Simulation summary

SiO₂ on strain-free, (001)-oriented Si₀.₇₅Ge₀.₂₅, Si atom (bonded to 2 O at 1.62 to 1.64 Å and 2 Si at 2.32 to 2.36 Å; 0.2 Å into the amorphous SiO2 from the interface) in a stack by HSE06 ΔSCF (remark: atoms' shifts narrowly missed their lab check; one small model of the interface; the alloy is an ordered stand-in; the frozen core made Si's shifts 12% too large in test molecules; includes this model's interface dipole) → core-level Si 2p binding-energy shift (relative to the mean line inside the Si0.75Ge0.25) 1.62 eV